Simulation summary

C on B's site next to interstitial H in BN (F-43m) (charge +1, C3v symmetry) was studied in r2SCAN, where its H-N bond distance at the defect in the 96-site cell with one k-point equals 1.044 angstrom, its hydrogen–nitrogen contact distance to the closest acceptor in front of the defect's H (supercell of 96 sites, single-k-point sampling) equals 2.031 angstrom, its C-H bond distance at the defect in the 96-site cell with one k-point equals 1.249 angstrom and its total spin magnetic moment equals 1 μ_B.
the aqueous oxidation of the Ge-Si bond of GeF3-SiH3 (a cluster model of SiGe) by peracetic acid (3 further explicit waters, etchant at 1 mol/L, multistep oxidation) was studied in ωB97M-V/SMD//B3LYP-D4 (remark: this method missed its lab check; the change with temperature is unreliable; ωB97M-V's barriers for Ge and SiGe are far above those from measured etch rates), where its overall free-energy barrier ΔG‡ (80 °C, largest climb from the reactants or any earlier minimum) equals 78.0 kJ mol⁻¹ and its log₁₀(k_TST/s⁻¹) per bond (80 °C, [etchant] = 1 M) equals 1.3.
Pt-site Ti at the (111) ISF in platinum (Fm-3m, cubic) was studied in r2SCAN, where its net atomic charge of Ti from Bader analysis, site nearest the fault plane equals 1.71 e, its dNN(Ti), site closest to fault plane equals 2.747 angstrom, its Bader charge of Ti far from the fault equals 1.71 e, its dNN(Ti) far from the fault equals 2.734 angstrom and its relaxation volume at a bulk-like site far from the fault plane equals -0.9 Å³.
the reaction Hacac* → acac* + H* on Al/Sc-terminated Al3Sc(111) (Hacac: acetylacetone (enol), acac: acetylacetonate) was studied in harmonic transition-state theory on rev-vdW-DF2 (remark: this method missed its lab check on barriers), where its log10 of the forward rate coefficient in s⁻¹ at 200 °C equals 9.6, its log10 of the forward rate coefficient in s⁻¹ at 300 °C equals 10.1, its log10 of the forward rate coefficient in s⁻¹ at 400 °C equals 10.4, its 300 °C reverse rate constant per site at unit coverages, log10(k/s⁻¹) equals -1.5 and its log10 of the fraction of gas-phase collisions with the surface that lead to reaction at 300 °C equals 0.0.
Within HSE06, a peroxide defect (q = +2) formed by hole self-trapping in amorphous In-Ga oxide with In:Ga = 1:1 (on atoms at most a few Å from an O site at the VB maximum, starting bond distances to Ga/Ga/In = 1.82/1.88/2.26 Å, EC − EF = 0, ref. perfect film) (remark: a learned potential made the glass; not checked against measurements, and a related check on crystals missed; one site in one model) is found to have a defect formation energy, q = +2 of 3.75 eV.
The Mo_Cu-H_i pair in copper (Fm-3m, cubic) (1.87 Å pair in a 108-site cell, 4 host atoms common to both first shells, H–Cu coordination number 5) was studied in RPBE on rescaled r2SCAN geometries (remark: not checked against measurements), where its E_bind (> 0 attractive, < 0 repulsive) equals 0.266 eV.
Within HISS, an O vacancy with added H near the interface of amorphous Al2O3 on amorphous In3GaZn2O8 (0.4 Å into the amorphous Al2O3 from interface 2) (remark: one site in one model; shallow levels aren't counted; the passivant doesn't stay bonded at the defect; a nearby site is lower; a lower state of another sort isn't counted; includes a wider rearrangement of the stack; its depth differs with its charge) is found to have a stable charge state q at EF = EV (amorphous In3GaZn2O8) of 3 e and an equilibrium charge state at EF = EC in a-In3GaZn2O8 of 1 e.
The reaction Hf* + F* + H2(g) → HfH* + HF(g) at a top Hf atom (originally bonded to already come out onto the surface, 6.3 Å from its site, and has 6 F) on fluorinated (-111) facet of m-HfO2 carrying 18.3 F per square nanometre (surface: rebuilt, cell area: 1.31 nm²) was studied in RPBE//r2SCAN+rVV10 (remark: not checked against measurements; the surface has many rebuilt forms, and lower ones may exist; the surface is metastable, as it has a lower form), where its reaction energy of the ligand's uptake equals 2.81 eV.
the aqueous reaction CH3C(O)OOH + SiH(OH)(GeH3)(SiH3) → CH3COOH + Si(OH)2(GeH3)(SiH3) (undissociated molecules at 1 mol/L in pure water, no explicit solvent) was studied in LC-ωPBE-D3(BJ)/SMD//B3LYP-D4 (remark: checked against only a few measurements), where its G(products) − G(reactants) at 25 °C equals -437.7 kJ mol⁻¹.
ZB Al0.67Sc0.33N:Ti,C (4.17% of cations replaced by Ti, 4.17% of anions by C) (cell and ions relaxed to zero stress, single Al30Sc16Ti2C2N46 SQS cell) was studied in PBEsol (remark: not checked against measurements), where its energy difference from the wurtzite phase, E − E_wurtzite equals 114.2 meV per formula unit.
Within r2SCAN+rVV10, tetrakis(dimethylamido)hafnium adsorbed on bare (001) face of TiSi2 in the C54 structure (Strukturbericht notation) (in-plane cell area 1.57 nm²) (remark: the slab has a lower form) is found to have an adsorption-induced change in cell dipole moment, positive with the positive end outward of 0.52 e Å, a work function change upon adsorption of -0.62 eV, a zero-point energy correction to the adsorption energy of 0.13 eV and a harmonic ΔS of adsorption at 250 °C and 1 bar of -303 J/(mol K).
The band of the symmetric C-H stretch of CH3 bonded to Ge (one mode per cell) at the reacting site after the step SiH3CH3(g) → SiH3* + CH3* (at the two atoms of one dimer (bare Ge and bare Ge)) on Si(001)-(2×1) surface terminated with hydrogen except at the reaction site (2.4 nm² per periodic cell) was studied in PBEsol (remark: not checked against measurements; the product may have lower forms), where its infrared intensity per cell for polarization perpendicular to the surface equals 1.5 km/mol.
N at the position of one O atom in amorphous HfO2 between Pt(111) electrodes (0.9 angstrom from the electrode's outer atomic plane at interface no. 1, bonding partners 2 Hf and 1 Pt, 9.9×10¹³ per square centimetre) was studied in HSE06 (remark: one site in one model; the defect moves or rebonds away from this site; includes a wider rearrangement of the stack; its own relaxation would lower it; run without spin; not checked against measurements), where its E_f at the electrode's EF (N2 and O2 molecule references) equals 3.10 eV.
A Ga atom (neighbours O at 1.82, 1.85 and 1.93 Å; H at 1.55 Å; nearest metal In at 3.00 Å; 1.55 Å from the defect) at an O vacancy holding two H (charge 0; as two H on metals; the missing O was bonded to 2 Ga and 1 Zn; nearest metals Ga at 1.9 Å, Zn at 2.1 Å, Ga at 2.2 Å, In at 3.4 Å and Ga at 3.7 Å) in low-density a-InGaZnO4 (ρ = 5.24 g/cm³) was studied in LAK ΔSCF on r2SCAN geometries (remark: not checked against measurements; a learned potential made the glass), where its XPS chemical shift ΔEb of the Ga 2p level relative to its mean in the defect-free film equals 0.28 eV.
Within HISS, the near-interfacial Mg-on-In defect (H added) in Al2O3 (amorphous) on In2O3(001) (bixbyite) (3.8 Å away from interface 1, within the bixbyite In2O3) (remark: one site in one model; not checked against measurements) is found to have a passivation reaction energy with respect to H2 molecules, with the Fermi level at midgap of bixbyite In2O3 (negative = exothermic) of -2.26 eV.
Within r2SCAN + Boltzmann transport with a constant mean free path, Ba1 Ga2 Pt2 (P21/c, monoclinic) (r²SCAN geometry, b < c < a setting) (remark: this method missed its lab check; a component's sign depends on the scattering that is assumed; the bands' parts of the mean Hall coefficient nearly cancel, so unequal scattering could change even its sign; so anisotropic that a polycrystal's value can lie far from the mean) is found to have a 295 K ordinary Hall coeff. (low field, avg. over directions, − for electrons, + for holes) of 5.12 ×10⁻¹⁰ m³/C.